First-principles data

Task: estimate the HSE result for TiHfS$_{4}$ (P$\bar{3}$m1, no. 164).
Answer: calculated largest E$_{g}$ near the Fermi energy 0.853 eV and calculated energy of the lowest unoccupied state relative to the highest occupied state 0.853 eV

Q: What does HSEsol give for TiZr$_{2}$HfO$_{8}$ (I$\bar{4}$2m, no. 121)?
A: The calculated largest E$_{g}$ near the Fermi energy is 5.058 eV and the calculated energy of the lowest unoccupied state relative to the highest occupied state is 5.058 eV.